r2SCAN+rVV10 run on +1.5% in-plane-strained GaN(10-10) with no spectator adsorbates, reaction CH3* + H* → CH4(g) (recombinative desorption) at two bonded surface atoms (Ga-CH3 and N-H), 1.35 nm² surface cell finished: qB(reacting Ga, TS) = 1.65 e, qB(reacting N, TS) = -1.61 e, qB(reacting H, TS) = 0.34 e, qB(reacting C, TS) = -0.46 e
r2SCAN+rVV10 run on GaP(110) at zero adsorbate coverage, etch step *PH + HF(g) → F (on 1 Ga) + *PH-H (HF splitting its H-F bond; once the site has reacted with 1 HF), 1.25 nm² surface cell finished: Bader atomic charge of the reacting gallium atom in the transition-state structure = 1.07 e, Bader atomic charge of the reacting phosphorus atom in the transition-state structure = -0.06 e, Bader atomic charge of the reacting fluorine atom in the transition-state structure = -0.73 e, Bader atomic charge of the reacting hydrogen atom in the transition-state structure = 0.48 e